r²SCAN run on rhombohedral BaCd(SeO4)2 in R-3, rhombohedral finished: energy above hull = 21 meV/atom, cohesive energy = 3.99 eV/atom, density = 5.05 g/cm³